Calculated properties

## Hf5NbRu6 (Immm), neutral Hf vacancy (site 2 of 3), cell size N_atoms = 24
GGA-PBEsol results
density of states within about 0.4 eV of the Fermi level: 0.311 states/eV per atom

## antiperovskite tetracobalt nitride, Mg dopant on a Co site (12-fold site), 12.5% Mg-doped
GGA-PBEsol results
lattice constant a: 3.702 Å
mean distance from the doped site to its 12 nearest neighbours: 2.618 Å
change in volume per atom: 2.656 %

## AuZn (001) surface (P2_13), t_film = 5.0 Å
r2SCAN+SOC results
work function: 4.69 eV

## Zr2AuAg (110) surface (P4/mmm), t_film = 4.3 Å
WC results
computed band gap: 0.00 eV

## Hf6PdAs2 (P31m), Ta dopant on a Hf site (4-fold site), substituted fraction x = 1/18
HSE results
substitution energy: 0.48 eV

## La2Bi2O4I3Br (I4mm)
rev-vdW-DF2 results
formation energy: -2.18 eV/atom

## RbMoTeO6 (P312)
PET-MAD-S 1.6 (machine-learned potential) results
shear modulus (Hill average): 20.03 GPa
Young's modulus (Hill average): 53.15 GPa
elastic constant C11: 144.4 GPa
elastic constant C12: 90.55 GPa
elastic constant C13: 16.74 GPa
elastic constant C33: 43.63 GPa

## HfTiMn4 (F-43m), V substituting for Ti, 1 in 4
N12 results
density of states within about 0.4 eV of the Fermi level: 1.315 states/eV per atom
spin polarisation near the Fermi level: 16.58 %
net spin moment of the cell: 9.934 μB
largest spin moment on one atom: 0.813 μB

## Sn3S5Se, P dopant on a S site (site 2 of 2) in a sheet, substituted fraction x = 1/20
HISS results
net spin moment of the cell: 1 μB
largest spin moment on one atom: 0.359 μB

## Sc3Ru2Ir (10-10) surface (P-3m1), t_film = 11.7 Å
r²SCAN results
work function: 3.71 eV

## Sn2PtSe6 (C2/m), sheet, number of layers: 2
r2SCAN+rVV10 results
electron affinity: 4.83 eV

## Sc4PS4 (I4/m), neutral Sc vacancy, 36-atom cell, from the pure elements
GGA-PBEsol results
formation energy: 4.14 eV

## Ga4Al2N3As2P (R3)
GGA-PBEsol results
formation energy: -0.34 eV/atom

## Pt3Zn2 (10-11) surface (R-3m), t_film = 7.3 Å
LDA results
remark: doubtful: it includes the strain energy of another functional's geometry
surface energy: 2.37 J/m2

## ZrTeS4, Nb dopant on a Te site in a sheet, substituted fraction x = 1/6
GGA-PBEsol results
work function: 5.16 eV

## Ge6SnSe8, I dopant on a Se site (site 4 of 4) in a sheet, substituted fraction x = 1/16
r²SCAN results
computed widest gap near the Fermi level: 0.681 eV
computed gap between filled and empty levels: 0.000 eV

## Ba3Sr2Pt (Immm)
r²SCAN results
lattice constant a: 4.499 Å
lattice constant b: 6.291 Å
lattice constant c: 22.58 Å
density: 4.064 g/cm³
mean distance to the nearest neighbour: 3.551 Å
shortest distance between two atoms: 3.123 Å

## Na5InO4 (010) surface (Pmmn), t_film = 3.8 Å
r²SCAN results
electron affinity: 2.37 eV

## zinc-blende HgSe (F-43m), Ti substituting for Hg, 1 in 16
LDA results
remark: doubtful: the moment doesn't fit the electron count, so bands are partly filled on this k-mesh
net spin moment of the cell: 1.037 μB
largest spin moment on one atom: 0.605 μB

## Cu8AgPd5In6Sn4 (Pm)
r²SCAN results
remark: doubtful: the cell and its end members may not have kept one structure
energy of mixing from Cu4Ag3In3Sn2 and Cu4Pd3In3Sn2 in the R3m structure: -2.823 meV/atom

## ScGa (Cmcm), (100) surface, 11.9 Å film
LDA results
computed band gap: 0.00 eV

## Zr2Pt2Ga (C2/c), (100) surface, 4.4 Å film
HSEsol results
remark: doubtful: it includes the strain energy of another functional's geometry
surface energy: 1.98 J/m2

## Ba2TlPCl2 (11-20) surface (P-6m2), t_film = 6.7 Å
PBE0@PBE results
computed band gap: 1.50 eV

## In2GaN3 (P-4m2), neutral In vacancy (site 2 of 3), 48-atom cell
GGA-PBEsol results
net spin moment of the cell: 2.933 μB
largest spin moment on one atom: 0.583 μB